Q: What does DFT-r2SCAN give for S substituting for Cu at the coincidence interface of Al-terminated θ-CuAl2(001) with Ti(0001) (substituting on the most open Cu site, one solute atom per 1.08 nm², matched at 3:15 surface cells, rotated by 15°, Ti strained by 0.1% and -3.6%) (remark: not checked against measurements; an idealized interface, with no sites tried inside the Ti; the partner has distorted; the host has moments that may be an artifact; the interface was relaxed in a higher electronic state; the solute relaxes over 1 Å off that site)?
A: The E_seg relative to a substitutional site in bulk CuAl2 (negative if bound) is -1.95 eV.

Task: estimate the r2SCAN+rVV10 result for Si substituting for Al at the coincidence interface of Al-terminated θ-CuAl2(001) with two sheets of graphene (one solute atom per 1.08 nm², matched at 3:20 surface cells, rotated by 15°, graphene strained by 3.5% and -0.4%) (remark: not checked against measurements; an idealized interface, with no sites tried inside the graphene).
Answer: solute binding energy at the most stable site relative to a substitutional site in bulk CuAl2, negative if bound -0.26 eV

Task: estimate the DFT-r2SCAN result for Cu on an Al site at the Σ5 (310)[001] symmetric tilt grain boundary of θ-phase CuAl2 (substituting on the most compressed Al site, one antisite atom per 0.91 nm²) (remark: not checked against measurements).
Answer: E_seg relative to a substitutional site in bulk CuAl2 (negative if bound) -0.58 eV

Q: What does DFT-r2SCAN give for Si substituting for Al at the coincidence interface of Al-terminated θ-CuAl2(001) with O-terminated α-quartz SiO2(0001) (substituting on the most open Al site, one solute atom per 1.08 nm², matched at 3:5 surface cells, rotated by 15°, SiO2 strained by 3.5% and -0.4%) (remark: not checked against measurements; an idealized interface, with no sites tried inside the SiO2; the partner has distorted)?
A: The E_seg relative to a substitutional site in bulk CuAl2 (negative if bound) is 0.00 eV.

Q: What does DFT-PBEsol give for Si substituting for Cu at the metastable form of the coincidence interface of Al-terminated θ-CuAl2(001) with Ta-terminated WC-type TaN(0001) (area per solute 1.08 nm², supercell with 3:15 surface cells, rotation angle 15°, in-plane strains in TaN of 0.1% and -3.7%) (remark: not checked against measurements; an idealized interface, with no sites tried inside the TaN; the clean interface may be only metastable)?
A: The solute binding energy at the most stable site relative to a substitutional site in bulk CuAl2, negative if bound is -1.22 eV.

Q: What does DFT-r2SCAN give for Al substituting for Cu at the coincidence interface of Al-terminated θ-CuAl2(001) with TiN(001) (Cu-site antisite 2.2 Å from the interface, one per 0.72 nm², 1:4 cell match, 0° rotation, TiN strain 0.3% and 0.3%) (remark: not checked against measurements; an idealized interface, with no sites tried inside the TiN)?
A: The E_seg relative to a substitutional site in bulk CuAl2 (negative if bound) is 0.32 eV.